Computed values

Formula & Space group & System & Method & Result \\
\hline
HfNbC2 & P4/mmm & - & LDA+SOC & density of states within about 0.2 eV of the Fermi energy 0.308 states/eV per atom; Fermi-surface average of v$_F$ 6.868 10⁵ m/s \\
HfWV2C4 & C2/m & - & r²SCAN & density of states within about 0.2 eV of the Fermi energy 0.414 states/eV per atom; G$_H$ 197.4 GPa; aggregate Young's modulus Y (VRH) 484.0 GPa; VRH Poisson's ratio 0.226; longitudinal sound velocity v$_l$ (polycrystalline) 7.297 km/s; polycrystalline shear wave velocity 4.341 km/s \\
WCoCu & I4mm & on the lattice of WRuCu & AM05 & density of states within about 0.2 eV of the Fermi energy 0.745 states/eV per atom; Fermi-surface average of v$_F$ 1.550 10⁵ m/s \\
Y4Pt3Ga & Pmm2 & - & r²SCAN+SOC & density of states within about 0.2 eV of the Fermi energy 0.644 states/eV per atom \\
Au$_6$HfMn & No. 12 & - & GGA-PBEsol & density of states within about 0.2 eV of the Fermi energy 0.407 states/eV per atom; near-E$_F$ spin polarization -14.00 %; largest atomic spin magnetic moment 4.119 Bohr magnetons \\
LuMgSn$_2$ & No. 129 & - & optB88-vdW & density of states within about 0.2 eV of the Fermi energy 0.512 states/eV per atom \\
Hf4MoIr3 & I4/mmm & - & GGA-PBEsol & density of states within about 0.2 eV of the Fermi energy 0.383 states/eV per atom; G$_H$ 90.80 GPa; aggregate Young's modulus Y (VRH) 239.0 GPa; elastic stiffness c11 343.2 GPa; elastic stiffness c12 164.7 GPa; elastic stiffness c13 141.6 GPa \\
SrIrNi & Imma & -0.8% uniaxial strain along [100] & HSE & density of states within about 0.2 eV of the Fermi energy 0.443 states/eV per atom; total energy per atom referenced to zero strain 0.581 meV/atom; stress along the uniaxial loading direction (positive for tension) -1.294 GPa \\